DFT results

optB86b-vdW run on AgAu2Sr5 (space group Fmmm, #69), substitutional Ni impurity at the Au site (Ni_Au), 1 in 8 (remark: doubtful: it includes the strain energy of another functional's geometry) finished: substitution energy = 1.71 eV
r2SCAN+SOC run on AlCu3Y2Zn4 (space group P-4m2, #115), substitutional Pb impurity at the Al site (Pb_Al), 1 in 4 (remark: doubtful: it includes the strain energy of another functional's geometry) finished: substitution energy = 0.71 eV
hybrid DFT (HSE06) run on Ge5Si7 (space group P2), Bi substituting for Ge (site 1 of 3), 1 in 10 finished: substitution energy = 1.65 eV
hybrid DFT (HSE06) run on Al2PtRu (space group P4/mmm, #123), substitutional Ni impurity at the Pt site (Ni_Pt), 1 in 8 finished: substitution energy = 1.04 eV
DFT (r2SCAN) run on Ni2Sn (space group P6_3/mmc, #194), substitutional Fe impurity at the Ni site (Fe_Ni) (11-fold site), 1 in 24 finished: substitution energy = 1.05 eV
hybrid DFT (HSE06) run on Sb2ScY (space group R-3m, #166), substitutional Sn impurity at the Sb site (Sn_Sb), 1 in 14 (remark: doubtful: it includes the strain energy of another functional's geometry) finished: substitution energy = 1.53 eV
BEEF-vdW run on InPd2SbZr2 (space group I-42d, #122), substitutional Ir impurity at the Pd site (Ir_Pd), 1 in 8 (remark: doubtful: it includes the strain energy of another functional's geometry) finished: substitution energy = -0.14 eV
r2SCAN+D3(BJ) run on As5In8N3 (space group Pmm2, #25), substitutional Se impurity at the As site (Se_As) (site 1 of 3), 1 in 10 finished: substitution energy = -0.79 eV
DFT (r2SCAN) run on CrFr2Se2 (space group Ibam, #72), substitutional In impurity at the Cr site (In_Cr), 1 in 6 (remark: doubtful: it includes the strain energy of another functional's geometry) finished: substitution energy = -0.25 eV
BLYP+SOC run on MgPb2Se3 (space group P-3m1, #164), substitutional Te impurity at the Se site (Te_Se) (next to 6 Pb), 1 in 12 (remark: doubtful: it includes the strain energy of another functional's geometry) finished: substitution energy = 0.55 eV
SevenNet-0 (machine-learned potential) run on ordered In0.625Ga0.375P0.125As0.875 (space group Pmm2, #25), substitutional Al impurity at the Ga site (Al_Ga) (next to 3 As and 1 P), 1 in 6 finished: substitution energy = -0.40 eV
DFT (r2SCAN) run on HfScZr6 (space group P-6m2, #187), substitutional W impurity at the Zr site (W_Zr) (site 1 of 2), 1 in 18 finished: substitution energy = 1.36 eV